Simulation summary

crystal & case & functional & remark & electron affinity χ [eV] \\
\hline
CdCl$_2$ (cadmium chloride) & ultrathin sheet & PBE+D3 & - & 4.2 \\
HfS$_3$Se$_3$W$_2$ & ultrathin sheet, isotropic in-plane strain of +1.5% & DFT-PBE & doubtful & 5.4 \\
SSeW & ultrathin sheet, isotropic in-plane strain of -1% & DFT-PBEsol & doubtful & 4.0 \\
Mo$_2$NbReS$_8$ & ultrathin sheet, isotropic in-plane strain of +3% & DFT-HSE06 & - & 4.8 \\